{"formula": "the gas-phase reaction BiCl2 → BiCl + Cl", "xc": "a collision-limit estimate on r2SCAN-D4//PBE0-D3(BJ)", "remark": "not checked against measurements; spin-orbit coupling is treated only roughly", "log10 of the upper limit to the high-pressure-limit rate constant (s⁻¹) at 200 °C": -14.1, "log10 of the upper limit to the high-pressure-limit rate constant (s⁻¹) at 300 °C": -9.0, "log10 of the upper limit to the high-pressure-limit rate constant (s⁻¹) at 400 °C": -5.4}
{"formula": "CCCCC(a) → CCC(a) + C2(a) at the Al-terminated RuAl(100) surface", "xc": "r2SCAN+rVV10//rev-vdW-DF2", "remark": "the same calculation in rev-vdW-DF2 missed its lab check", "activation energy from the adsorbed reactant [eV]": 1.40}
{"formula": "clean (001)-oriented slab of monoclinic HfO2", "case": "etch step *OH + *OH → *O + H2O(g) (H2O forming from OH and a neighbouring OH; once the site has reacted with 2 HBr), 1.06 nm² cell", "xc": "HSE06-D3(BJ)//r2SCAN+rVV10", "remark": "not checked against measurements; the initial surface may have a lower form; the product is barely a minimum; the surface is metastable, as it has a lower form", "reverse reaction barrier with the products still adsorbed [eV]": 0.01}
{"formula": "a-Al2O3 (7.2 OH/nm²)", "case": "reaction [C5H7O2]* + AlMe2(OiPr) → Me* + [C5H7O2]AlMe(OiPr)* (AlMe2(OiPr) = isopropoxodimethylaluminium) at a full inhibitor layer of acetylacetone (enol) (bound by Hacac + OH* → C5H7O2* + H2O; 3.6 per nm²), 1.11 nm² cell, gas at 10 Pa", "xc": "transition-state theory on HSE06-D3(BJ)//r2SCAN+rVV10", "remark": "not checked against measurements; a higher saddle may lie on the way; an unconfirmed saddle; one patch of a glass that a learned potential made; the slab has a lower form; with estimated vibrations", "log10 k_fwd (k_fwd in s⁻¹, adsorbed reactant) at 250 °C": -10.2}
{"formula": "SiO2 on Si3N4", "case": "Si atom (bonded to 3 N at 1.80 to 2.12 Å; 3.4 Å from the defect's centre; 6.3 Å into the amorphous Si3N4 from the interface) at an N vacancy (charge -2; spin moment 1 μB; 4.6 Å into the amorphous Si3N4 from the interface) in a stack", "xc": "PBEsol ΔSCF on HSE06 geometries", "remark": "atoms' shifts narrowly missed their lab check; one small model of the interface; atoms move off their sites; the frozen core made Si's shifts 12% too large in test molecules", "initial-state component of the Si 2p CLS vs. the same atom in the defect-free cell [eV]": -2.17, "final-state relaxation contribution to the Si 2p BE shift vs. the same atom with no defect [eV]": -0.23}
{"formula": "bare C54 TiSi2(001) surface", "case": "reaction MoOCl4 → MoOCl2* + Cl* + Cl* (in which further bonds part too), 1.57 nm² cell, gas at 10 Pa", "xc": "transition-state theory on r2SCAN+rVV10", "remark": "this method missed its lab check on sticking probabilities; a lower, reacted state exists; an upper limit; no saddle was found; other bonds change too; the slab has a lower form", "log10 of the reactive sticking probability at 250 °C": 0.0}
{"formula": "adsorbate-free Ru(0001)", "case": "C atom (bonded to 3 F and C) of intact adsorbed CF3COOH, coverage 0.99 per nm²", "xc": "RPBE ΔSCF on r2SCAN+rVV10 geometries", "remark": "its lab check passed, but had no case like this", "C 1s BE (vs. EF, one-point calibration to experiment) [eV]": 290.86}
{"formula": "Br_Si defect 5.0 Å beneath the Ni/Si-terminated (010) surface of NiSi", "case": "axes b < a < c", "xc": "RPBE on rescaled rev-vdW-DF2 geometries", "remark": "the same calculation in rev-vdW-DF2 missed its lab check on pure metals", "substitutional formation energy E_f (μ_Br from gaseous HBr minus 1/2 H2, μ_Si from bulk solid Si) [eV]": 3.74}